First-principles data

C2H2 adsorbed on the clean Si-Co-Si-terminated CoSi2(111) surface, coverage 0.91 per nm², intact by RPBE → d_min(C_ads-Si_surf) 1.89 Å